Ga2Bi2BaO7 in C2 by r2SCAN meta-GGA => mean phonon frequency (Ba) 90 cm-1, mean phonon frequency (Bi) 109 cm-1, mean phonon frequency (Ga) 248 cm-1, mean phonon frequency (O) 409 cm-1
SnPtSr2O6 in P2_1/c by r2SCAN meta-GGA => vibrational free energy (50 K) 58 meV/atom, vibrational free energy (100 K) 56 meV/atom, vibrational free energy (200 K) 45 meV/atom, vibrational free energy (298 K) 26 meV/atom, vibrational free energy (600 K) -71 meV/atom, vibrational free energy (1000 K) -256 meV/atom